{"compound": "the C11b WSi2(110) / about 10 Å of melt-quenched TaN / C11b WSi2(110) junction", "system": "the lowest in energy of 3 small samples, listed from the bottom up, close-packed rows parallel", "method": "DFT (r2SCAN)", "remark": "a learned potential made the glass", "net Bader charge per unit area of the lower WSi2 [e/nm²]": -1.9, "Bader charge per area on the TaN (positive = electron deficit) [e/nm²]": 3.8, "net areal Bader charge of the upper WSi2 layer [e/nm²]": -1.9}
{"compound": "C11b WSi2(110) / 4 atomic planes of bcc Ta(110) / C11b WSi2(110) junction", "system": "listed from the bottom up, matched at 3:7:3 surface cells, strained by up to 1.9%, each crystal's close-packed rows turned from the last one's by 6° then 6°", "method": "DFT (r2SCAN)", "remark": "an idealized interface", "net Bader charge per unit area of the lower WSi2 [e/nm²]": -4.0, "Bader net charge per nm² of interface, Ta [e/nm²]": 8.1, "net areal Bader charge of the upper WSi2 layer [e/nm²]": -4.0}